Calculated properties

| Compound | Symmetry | Case | Theory | Remark | Surface formation energy [J/m^2] |
|---|---|---|---|---|---|
| Zr₄NiAg | P4/mcc, tetragonal | (101) surface, slab thickness = 8.2 Å | r²SCAN | - | 1.66 |
| V₁₀Co | C2/m, monoclinic | (001) surface, slab thickness = 11.1 Å | SevenNet-l3i5 (machine-learned potential) | - | 3.19 |
| fluorite-type AuGa₂ | - | (111) surface, slab thickness = 14.0 Å | r²SCAN+rVV10 | doubtful: it includes the strain energy of another functional's geometry | 0.94 |
| BaPo | Fm-3m, cubic | (110) surface, slab thickness = 12.5 Å | PBEsol | - | 0.53 |
| Fe₂Si | P-62m, hexagonal | (10-10) surface, slab thickness = 5.6 Å | r²SCAN | - | 2.26 |
| WB₂ | R-3m, rhombohedral | (11-20) surface, slab thickness = 9.0 Å | vdW-DF3-opt2 | doubtful: it includes the strain energy of another functional's geometry | 3.31 |
| ScZrZn2 | P4/mmm | (110) surface, 11.5 Å film | PET-OMAD-S (machine-learned potential) | - | 1.51 |
| YSc2PtGa3Ge2 | Amm2 | (010) surface, 5.9 Å film | SevenNet-0 (machine-learned potential) | - | 1.01 |
| Rb3LuF6 | C2/m | (010) surface, 6.6 Å film | r²SCAN | - | 0.26 |
| Ta₂Mo₅ | R-3m, rhombohedral | (0001) surface, slab thickness = 19.3 Å | r²SCAN | - | 3.13 |
| Hf₂NiSi₂ | P4/mbm, tetragonal | (100) surface, slab thickness = 12.3 Å | r²SCAN | - | 2.17 |
| MoGeSi | P4/mmm, tetragonal | (110) surface, slab thickness = 9.2 Å | LDA | doubtful: it includes the strain energy of another functional's geometry | 2.31 |
| ZrIrAs | P-6m2, hexagonal | (11-20) surface, slab thickness = 6.5 Å | r²SCAN | - | 1.72 |
| Zr₃FeCu | C2/m, monoclinic | (100) surface, slab thickness = 11.8 Å | HSE06 | doubtful: it includes the strain energy of another functional's geometry | 1.76 |
| SrAuIn | Pnma, orthorhombic | (100) surface, slab thickness = 3.8 Å | HSE12s | doubtful: it includes the strain energy of another functional's geometry | 0.77 |
| Ca₄IrCu | C2/c, monoclinic | (001) surface, slab thickness = 8.0 Å | vdW-DF3-opt1 | doubtful: it includes the strain energy of another functional's geometry | 0.79 |